Computed values

r²SCAN predicts that Cr2FeB2 (Immm) has a number of 3d electrons per chromium atom in filled states of 5.1, a chromium 3d band centre (filled states only, Fermi level at zero) of -2.62 eV, a number of 3d electrons per iron atom in filled states of 6.8, an iron 3d band centre (filled states only, Fermi level at zero) of -2.72 eV, a number of 2p electrons per boron atom in filled states of 2.6 and a boron 2p band centre (filled states only, Fermi level at zero) of -4.82 eV. r²SCAN predicts that RuIrGaAl (Pmmm) has a number of 4p electrons per gallium atom in filled states of 2.1, a gallium 4p band centre (filled states only, Fermi level at zero) of -4.37 eV, a number of 3p electrons per aluminum atom in filled states of 2.0 and an aluminum 3p band centre (filled states only, Fermi level at zero) of -4.38 eV.